First-principles data

compound	system	method	remark	top of the ALD temperature window over a 50 to 400 °C sweep [°C]
two-step Ir-on-Ir(111) thermal ALD (first Ir(MeCp)(1,3-cyclohexadiene), then NH$_3$)	doses: 10 Pa for 2 s then 100 Pa for 10 s, with 5 s purges, chd: 1,3-cyclohexadiene	a mean-field microkinetic model on optB88-vdW//rev-vdW-DF2 (worse than guessing on published processes)	this model missed its lab check; the model has no sink for the precursor's carbon, so any that stays limits growth; no sign that the precursor is stable	400
Ru-on-Ru(0001) thermal ALD with (dmbd)Ru(CO)$_3$ dosed first, O$_3$ second and H$_2$ third	doses: 10 Pa for 2 s then 100 Pa for 10 s then 100 Pa for 10 s, with 5 s purges, dmbd: 2,3-dimethylbutadiene	a mean-field microkinetic model on r2SCAN+rVV10//rev-vdW-DF2 (worse than guessing on published processes)	this model missed its lab check; the model has no sink for the precursor's carbon, so any that stays limits growth; no sign that the precursor is stable	400
thermal ALD Rh on Rh(111), pulse sequence Rh(CH$_2$CHCH$_2$)(CO)$_2$ → 1,3-cyclohexadiene	doses: 10 Pa for 2 s then 100 Pa for 10 s, with 5 s purges, chd: 1,3-cyclohexadiene	a mean-field microkinetic model on rev-vdW-DF2 (worse than guessing on published processes)	this model missed its lab check; the model has no sink for the precursor's carbon, so any that stays limits growth; no sign that the precursor is stable; rests on which adsorbates are assumed to crowd each other; the precursor may go on decomposing, so the real window may end far lower; the film may be impure; by-products leave only because the model's crowding weakens their binding; near this end, may be a numerical spike	100
thermal ALD of Mo on Mo(110) from MoCp(CO)2(NO), then O2, then H2	doses: 10 Pa for 2 s then 100 Pa for 10 s then 100 Pa for 10 s, with 5 s purges	a mean-field microkinetic model on rev-vdW-DF2 (worse than guessing on published processes)	this model missed its lab check; the model has no sink for the precursor's carbon, so any that stays limits growth; no sign that the precursor is stable; saturation is unsure, as dense layers rebuild the surface; rests on which adsorbates are assumed to crowd each other; the precursor may go on decomposing, so the real window may end far lower; the film may be impure; by-products leave only because the model's crowding weakens their binding; near this end, the cycles swing, perhaps falsely, and their mean is taken	400